At the SevenNet-0+D3(BJ) (machine-learned potential) level, rhombohedral potassium metaniobate (-1% isotropic strain within the (0001) plane) shows an energy difference ΔE with respect to the unstrained lattice of 2.158 meV per atom and a ⟨σ_∥⟩ (tension positive) of -2.623 GPa.
At the GGA-PBEsol level, trigonal Nb2Ta2CN (space group P-3m1, trigonal) shows an atomic volume of 14 Å^3/atom.
According to HSE12s, orthorhombic TaTiSi4 (space group F222, orthorhombic) has an electronic density of states near the Fermi level (within about 0.2 eV) of 0.210 states/eV per atom.
At the MACE-MPA-0 (machine-learned potential) level, tetragonal yttrium orthotantalate (space group I-4m2, tetragonal) (remark: without LO-TO splitting) shows a highest phonon wavenumber at q = 0 (without LO–TO splitting) of 671 1/cm. As measured, YTaO4 (M fergusonite (monoclinic)) has a highest zone-centre phonon of 825 cm⁻¹ (Raman-active modes only, Raman spectroscopy).
According to GGA-PBEsol, tetragonal GeB2Se4 (space group I422, tetragonal) has a lowest ω_opt(Γ) (< 0 if imaginary) of -79.48 1/cm, an average high-frequency dielectric constant of 13.81 and an orientationally averaged refractive index in the long-wavelength limit of 3.716.
At the HSE06+D3(BJ) level, trigonal SnAl2ZnO6 (space group P-3m1, trigonal) (+2.4% isotropic strain within the (0001) plane) shows a theoretical band gap of 0.4 eV.
According to LDA, tetragonal HfTi3CN3 (space group P4/mmm, tetragonal) has an electronic density of states near the Fermi level (within about 0.2 eV) of 0.384 states/eV per atom.
According to HSE06, RbLiMgO2 (space group C2/m) has a theoretical band gap of 4.9 eV.